Computed values

At the r2SCAN meta-GGA level, Cd3PtGa3Ge2 (space group P-62m, #189) shows a unit-cell parameter a of 6.980 angstrom, a unit cell dimension c of 4.070 angstrom, a D_calc of 8.577 g/cm^3, an average nearest-neighbor distance ⟨d_NN⟩ of 2.703 angstrom, a minimum first-shell coordination distance d_min of Ga of 2.663 angstrom and a longest center-to-vertex distance in the Ga coordination polyhedron of 3.216 angstrom.